Simulation summary

Q: What does r²SCAN, from the Fermi surface give for Au₈Si₃ [Ibam]?
A: The mean plasma frequency is 4.00 eV.

Q: What does r²SCAN, from the Fermi surface give for TiWN₃ [Imm2]?
A: The mean plasma frequency is 3.88 eV.

Q: What does r²SCAN, from the Fermi surface give for PtC [Fm-3m]?
A: The mean plasma frequency is 8.41 eV.

Task: estimate the r²SCAN, from the Fermi surface result for AlGe₂ [Pmma].
Answer: mean plasma frequency 4.01 eV

Task: estimate the r²SCAN, from the Fermi surface result for HfBeGa₂ [P4/mmm].
Answer: mean plasma frequency 6.37 eV

Q: What does r²SCAN+rVV10, from the Fermi surface give for BaAu2Bi2 [I4/mmm]?
A: The mean plasma frequency is 5.57 eV.

Task: estimate the r²SCAN+rVV10, from the Fermi surface result for GaSn₂Ge₂ [I4₁/amd].
Answer: mean plasma frequency 3.60 eV

Q: What does r²SCAN, from the Fermi surface give for Li3Pd4Be16Al [P-43m]?
A: The mean plasma frequency is 3.78 eV.

Q: What does r²SCAN+rVV10, from the Fermi surface give for Hg₂TlBi₂ [I4/mmm]?
A: The mean plasma frequency is 6.08 eV.

Q: What does r²SCAN, from the Fermi surface give for Cu3Al [Pmmn]?
A: The mean plasma frequency is 8.05 eV.

Q: What does r²SCAN, from the Fermi surface give for MgCu₆Ga₆ [Immm]?
A: The mean plasma frequency is 5.54 eV.

Q: What does r²SCAN+rVV10, from the Fermi surface give for Sc4Se3S2 [R-3m]?
A: The mean plasma frequency is 2.31 eV.

Q: What does r²SCAN+rVV10, from the Fermi surface give for TaS₃ [C2/m]?
A: The mean plasma frequency is 2.04 eV.

Q: What does r²SCAN+rVV10, from the Fermi surface give for CdIn [P6₃/mmc]?
A: The mean plasma frequency is 7.72 eV.

Q: What does r²SCAN, from the Fermi surface give for YScPo2 [P-3m1]?
A: The mean plasma frequency is 2.80 eV.

Q: What does r²SCAN+rVV10, from the Fermi surface give for rock-salt InTe?
A: The mean plasma frequency is 6.77 eV.